Calculated properties

Ru3Co2NiAl2 [P4/mmm, #123]
functional: PBEsol
theoretical density: 9.097 g/cm^3
mean nearest-neighbour distance: 2.502 Å
unit-cell parameter a: 2.710 Å
cell parameter along the c axis: 13.26 Å
average distance from the Co site to its 12 nearest neighbors: 2.589 Å

V4Mo3Ni [P4/mmm]
functional: r2SCAN
theoretical density: 8.241 g/cm^3
mean nearest-neighbour distance: 2.612 Å
unit-cell parameter a: 3.056 Å
cell parameter along the c axis: 11.88 Å
average distance from the Ni site to its 14 nearest neighbors: 2.753 Å